Simulation summary

La2Zn5Al3 (space group No. 115), neutral v_Al defect (4-fold site), 40-site supercell by HISS → density of states within about 0.4 eV of the Fermi energy 0.388 states/eV per atom
HgGeSb2 (space group No. 122) by r²SCAN → atomic volume 31.5 A^3/atom
NiGeP3 (space group No. 9), (010) surface plane, d_slab = 21.1 Å by HSE06 → WF 4.60 eV
Zr4WZn3 (space group No. 123), (110) surface plane, d_slab = 11.8 Å by MACE-MPA-0 (machine-learned potential) → surface formation energy 1.75 J/m^2